DFT results

With r2SCAN, we obtain for the (001) Co₄Ni₅ surface (space group I4/mmm) (5.2 Å film) a surface energy per unit area of 2.5 J m⁻².